| Compound | Space group | Theory | Result |
|---|---|---|---|
| TaNiP | Pnma, no. 62 | r²SCAN | bare Drude plasma energy 2.41 eV; smallest principal value of unscreened ħω_p 2.30 eV; first (lowest) plasmon energy 22.95 eV; solar absorptance of an opaque sample 46 %; fraction of daylight transmitted by a 10-nm-thick film 25 %; width of the photon-energy range with hyperbolic dispersion 0.00 eV |
| Y7Rh2Se2 | Imm2 | r²SCAN | bare Drude plasma energy 1.44 eV; smallest principal value of unscreened ħω_p 0.83 eV; first (lowest) plasmon energy 14.35 eV; plasmonic quality factor −ε1/ε2 at 633 nm 0.04; solar absorptance of an opaque sample 51 %; fraction of daylight transmitted by a 10-nm-thick film 42 % |
| MnRh4AuGa2 | P4/mmm, no. 123 | r²SCAN | bare Drude plasma energy 4.27 eV; smallest principal value of unscreened ħω_p 3.86 eV; solar absorptance of an opaque sample 44 %; fraction of daylight transmitted by a 10-nm-thick film 21 %; width of the photon-energy range with hyperbolic dispersion 0.00 eV; mean imaginary part of the interband dielectric function from 800 to 2500 nm 30 |
| Li2SrCu2As2 | R-3m, no. 166 | r²SCAN | bare Drude plasma energy 1.67 eV; smallest principal value of unscreened ħω_p 1.34 eV; first (lowest) plasmon energy 0.56 eV; width of the transparency window above the plasmon 0.80 eV; solar absorptance of an opaque sample 65 %; fraction of daylight transmitted by a 10-nm-thick film 35 % |
| Mg7Ga2Al2 | P-1, no. 2 | r²SCAN | bare Drude plasma energy 5.19 eV; smallest principal value of unscreened ħω_p 4.79 eV; first (lowest) plasmon energy 12.47 eV; plasmonic quality factor −ε1/ε2 at 633 nm 0.83; solar absorptance of an opaque sample 23 %; fraction of daylight transmitted by a 10-nm-thick film 13 % |
| Sc2Cu2Ga3 | Cmcm, no. 63 | r²SCAN | bare Drude plasma energy 3.28 eV; smallest principal value of unscreened ħω_p 2.85 eV; first (lowest) plasmon energy 14.31 eV; plasmonic quality factor −ε1/ε2 at 633 nm 0.03; solar absorptance of an opaque sample 43 %; fraction of daylight transmitted by a 10-nm-thick film 27 % |
| V3Cr2Au | P4/mmm | r²SCAN | bare Drude plasma energy 3.48 eV; smallest principal value of unscreened ħω_p 3.08 eV; first (lowest) plasmon energy 12.93 eV; solar absorptance of an opaque sample 42 %; fraction of daylight transmitted by a 10-nm-thick film 15 %; width of the photon-energy range with hyperbolic dispersion 0.00 eV |
| MgRhGa2 | P21/c | r²SCAN | bare Drude plasma energy 2.50 eV; smallest principal value of unscreened ħω_p 2.02 eV; first (lowest) plasmon energy 15.36 eV; solar absorptance of an opaque sample 46 %; fraction of daylight transmitted by a 10-nm-thick film 22 %; width of the photon-energy range with hyperbolic dispersion 0.00 eV |
| Ta5Ru6Sb | Immm, no. 71 | r²SCAN | bare Drude plasma energy 3.27 eV; smallest principal value of unscreened ħω_p 2.29 eV; first (lowest) plasmon energy 23.48 eV; solar absorptance of an opaque sample 44 %; fraction of daylight transmitted by a 10-nm-thick film 14 %; width of the photon-energy range with hyperbolic dispersion 0.00 eV |
| CuAg5Ga4 | C2/m, no. 12 | r²SCAN | bare Drude plasma energy 5.83 eV; smallest principal value of unscreened ħω_p 4.50 eV; first (lowest) plasmon energy 11.25 eV; plasmonic quality factor −ε1/ε2 at 633 nm 0.95; solar absorptance of an opaque sample 22 %; fraction of daylight transmitted by a 10-nm-thick film 18 % |
| La2CuZn3Ge4 | P-4m2, no. 115 | r²SCAN | bare Drude plasma energy 4.75 eV; smallest principal value of unscreened ħω_p 1.59 eV; first (lowest) plasmon energy 14.29 eV; plasmonic quality factor −ε1/ε2 at 633 nm 0.04; solar absorptance of an opaque sample 40 %; fraction of daylight transmitted by a 10-nm-thick film 19 % |
| La2MgCu3Zn4 | P-4m2 | r²SCAN | bare Drude plasma energy 5.01 eV; smallest principal value of unscreened ħω_p 4.33 eV; first (lowest) plasmon energy 12.19 eV; plasmonic quality factor −ε1/ε2 at 633 nm 0.59; solar absorptance of an opaque sample 30 %; fraction of daylight transmitted by a 10-nm-thick film 32 % |
| BaPd4In6 | I-42m, no. 121 | r²SCAN | bare Drude plasma energy 3.05 eV; smallest principal value of unscreened ħω_p 2.85 eV; first (lowest) plasmon energy 10.99 eV; plasmonic quality factor −ε1/ε2 at 633 nm 0.01; solar absorptance of an opaque sample 41 %; fraction of daylight transmitted by a 10-nm-thick film 20 % |
| Y3Mg3Co | Fd-3m, no. 227 | r²SCAN | bare Drude plasma energy 2.16 eV; first (lowest) plasmon energy 12.09 eV; plasmonic quality factor −ε1/ε2 at 633 nm 0.62; solar absorptance of an opaque sample 33 %; fraction of daylight transmitted by a 10-nm-thick film 31 %; mean imaginary part of the interband dielectric function from 800 to 2500 nm 44 |
| Ba2IrPdIn4 | Amm2, no. 38 | r²SCAN | bare Drude plasma energy 3.50 eV; smallest principal value of unscreened ħω_p 3.23 eV; first (lowest) plasmon energy 10.85 eV; plasmonic quality factor −ε1/ε2 at 633 nm 0.25; solar absorptance of an opaque sample 43 %; fraction of daylight transmitted by a 10-nm-thick film 34 % |
| Cu2PS3 | Imm2, no. 44 | r²SCAN | bare Drude plasma energy 3.16 eV; smallest principal value of unscreened ħω_p 0.45 eV; first (lowest) plasmon energy 19.28 eV; solar absorptance of an opaque sample 64 %; fraction of daylight transmitted by a 10-nm-thick film 71 %; width of the photon-energy range with hyperbolic dispersion 1.08 eV |
| MnCoAl5 | P4/mmm | r²SCAN | bare Drude plasma energy 5.16 eV; smallest principal value of unscreened ħω_p 4.97 eV; first (lowest) plasmon energy 17.20 eV; plasmonic quality factor −ε1/ε2 at 633 nm 0.03; solar absorptance of an opaque sample 43 %; fraction of daylight transmitted by a 10-nm-thick film 24 % |
| RhIrSi | F-43m, no. 216 | r²SCAN | bare Drude plasma energy 8.41 eV; first (lowest) plasmon energy 13.35 eV; plasmonic quality factor −ε1/ε2 at 633 nm 0.89; solar absorptance of an opaque sample 25 %; fraction of daylight transmitted by a 10-nm-thick film 35 %; mean imaginary part of the interband dielectric function from 800 to 2500 nm 21 |
| Mg3Zr2Ga3 | Pmmm, no. 47 | r²SCAN | bare Drude plasma energy 4.37 eV; smallest principal value of unscreened ħω_p 3.63 eV; first (lowest) plasmon energy 14.56 eV; solar absorptance of an opaque sample 46 %; fraction of daylight transmitted by a 10-nm-thick film 21 %; width of the photon-energy range with hyperbolic dispersion 0.00 eV |
| Mg6CuZn | I4/mmm, no. 139 | r²SCAN | bare Drude plasma energy 7.67 eV; first (lowest) plasmon energy 11.41 eV; plasmonic quality factor −ε1/ε2 at 633 nm 2.0; solar absorptance of an opaque sample 14 %; fraction of daylight transmitted by a 10-nm-thick film 20 %; width of the photon-energy range with hyperbolic dispersion 0.00 eV |
| Ag8Au2Ga | C2/m, no. 12 | r²SCAN | bare Drude plasma energy 7.23 eV; smallest principal value of unscreened ħω_p 6.87 eV; plasmonic quality factor −ε1/ε2 at 633 nm 3.7; solar absorptance of an opaque sample 15 %; fraction of daylight transmitted by a 10-nm-thick film 48 %; width of the photon-energy range with hyperbolic dispersion 0.00 eV |
| La4Sn2O | I4/mmm | r²SCAN | bare Drude plasma energy 2.18 eV; smallest principal value of unscreened ħω_p 1.94 eV; first (lowest) plasmon energy 8.61 eV; solar absorptance of an opaque sample 54 %; fraction of daylight transmitted by a 10-nm-thick film 35 %; width of the photon-energy range with hyperbolic dispersion 0.00 eV |
| SrAuGe | Pmmm, no. 47 | r²SCAN | bare Drude plasma energy 4.19 eV; smallest principal value of unscreened ħω_p 3.31 eV; first (lowest) plasmon energy 11.86 eV; plasmonic quality factor −ε1/ε2 at 633 nm 0.21; solar absorptance of an opaque sample 49 %; fraction of daylight transmitted by a 10-nm-thick film 39 % |
| La2In3Si2 | C2/m, no. 12 | r²SCAN | bare Drude plasma energy 3.91 eV; smallest principal value of unscreened ħω_p 3.53 eV; first (lowest) plasmon energy 12.77 eV; plasmonic quality factor −ε1/ε2 at 633 nm 0.25; solar absorptance of an opaque sample 38 %; fraction of daylight transmitted by a 10-nm-thick film 21 % |
| Ca2PdAg3 | Cm | r²SCAN | bare Drude plasma energy 4.65 eV; smallest principal value of unscreened ħω_p 4.18 eV; first (lowest) plasmon energy 7.97 eV; plasmonic quality factor −ε1/ε2 at 633 nm 0.75; solar absorptance of an opaque sample 36 %; fraction of daylight transmitted by a 10-nm-thick film 38 % |
| YMg2Al5 | I4/mmm, no. 139 | r²SCAN | bare Drude plasma energy 5.59 eV; smallest principal value of unscreened ħω_p 5.50 eV; first (lowest) plasmon energy 14.29 eV; plasmonic quality factor −ε1/ε2 at 633 nm 0.29; solar absorptance of an opaque sample 28 %; fraction of daylight transmitted by a 10-nm-thick film 12 % |
| Mg5PdGa4 | P4/mmm | r²SCAN | bare Drude plasma energy 8.21 eV; smallest principal value of unscreened ħω_p 7.04 eV; first (lowest) plasmon energy 13.03 eV; plasmonic quality factor −ε1/ε2 at 633 nm 3.7; solar absorptance of an opaque sample 14 %; fraction of daylight transmitted by a 10-nm-thick film 33 % |
| Y2Pd2Ga | Immm, no. 71 | r²SCAN | bare Drude plasma energy 4.19 eV; smallest principal value of unscreened ħω_p 2.63 eV; first (lowest) plasmon energy 12.57 eV; plasmonic quality factor −ε1/ε2 at 633 nm 0.50; solar absorptance of an opaque sample 41 %; fraction of daylight transmitted by a 10-nm-thick film 38 % |
| Pt3Zn2Ga | Cmmm, no. 65 | r²SCAN | bare Drude plasma energy 7.27 eV; smallest principal value of unscreened ħω_p 6.15 eV; first (lowest) plasmon energy 15.98 eV; plasmonic quality factor −ε1/ε2 at 633 nm 0.42; solar absorptance of an opaque sample 36 %; fraction of daylight transmitted by a 10-nm-thick film 38 % |
| Ba2AuZn5 | Cmcm, no. 63 | r²SCAN | bare Drude plasma energy 2.97 eV; smallest principal value of unscreened ħω_p 2.26 eV; first (lowest) plasmon energy 9.68 eV; plasmonic quality factor −ε1/ε2 at 633 nm 0.91; solar absorptance of an opaque sample 32 %; fraction of daylight transmitted by a 10-nm-thick film 32 % |
| Ca5Pd2Au2 | Cmce, no. 64 | r²SCAN | bare Drude plasma energy 3.01 eV; smallest principal value of unscreened ħω_p 2.80 eV; first (lowest) plasmon energy 9.17 eV; plasmonic quality factor −ε1/ε2 at 633 nm 0.65; solar absorptance of an opaque sample 40 %; fraction of daylight transmitted by a 10-nm-thick film 44 % |
| YPd2P2 | I4/mmm, no. 139 | r²SCAN | bare Drude plasma energy 4.50 eV; smallest principal value of unscreened ħω_p 4.29 eV; first (lowest) plasmon energy 16.15 eV; solar absorptance of an opaque sample 50 %; fraction of daylight transmitted by a 10-nm-thick film 36 %; width of the photon-energy range with hyperbolic dispersion 0.00 eV |